reaction Rh(Me-amd)(CO)2* → Rh(CH3NC(CH3)NCH2)(CO)2* + H* on Rh(111) precovered with 10.2 H per nm², 1.57 nm² cell, Me-amd: N,N'-dimethylacetamidinate by harmonic transition-state theory on RPBE//rev-vdW-DF2 (remark: may be too fast, as any rise to the separated fragments isn't counted) -> log10 of the reaction probability per collision from the gas (300 °C, if the layer doesn't block it) -4.3
reaction IrCp(CO)2* → Ir(cyclo[CCHCHCHCH])(CO)2* + H* on Ir(111) precovered with 5.6 CO per nm², supercell area of 1.61 nm² by harmonic transition-state theory on optB88-vdW//rev-vdW-DF2 (remark: the same calculation in rev-vdW-DF2 missed its lab check on clean surfaces' barriers; may be too fast, as any rise to the separated fragments isn't counted) -> log10 of the reaction probability per collision from the gas (300 °C, if the layer doesn't block it) 0.0
the reaction RuOF4* → RuF4* + O* on Ru(0001) precovered with 11.8 Si per nm², 1.02 nm² cell by harmonic transition-state theory on RPBE//rev-vdW-DF2 (remark: the layer has a lower arrangement that the search missed; the surface itself rearranges; no saddle was found on the path; may be too fast, as any rise to the separated fragments isn't counted; further bonds break past the saddle) -> log10 of the reaction probability per collision from the gas (300 °C) 0.0
reaction Mo(CH2CHCH2)Cp(CO)2* → Mo(CH2CCH2)Cp(CO)2* + H* on Mo(321) precovered with 1.8 CH2CHCH2 per nm², supercell area of 1.67 nm² by harmonic transition-state theory on optB88-vdW//rev-vdW-DF2 (remark: the same calculation in rev-vdW-DF2 missed its lab check on clean surfaces' barriers; the layer rearranges into a higher form than its reference, and a lower one may exist; the search may have missed a lower arrangement of the layer; may be too fast, as any rise to the separated fragments isn't counted) -> log10 of the reaction probability per collision from the gas (300 °C, if the layer doesn't block it) 0.0